Simulation summary

r2SCAN+rVV10 predicts that the (110) facet of tetragonal Ti-Co-Cu compound Ti₄Co₅Cu (space group #123) (film thickness 8.4 Å) has a density of states within about 0.2 eV of the Fermi level of 0.694 states/eV per atom.

HSE06 predicts that trigonal molybdenum manganese gallium carbide Mo₃MnGa₂C₂ (space group #156) has a density of states within about 0.2 eV of the Fermi level of 0.369 states/eV per atom, a spin polarisation near the Fermi level of 4.71 % and a largest spin moment on one atom of 3.237 μB.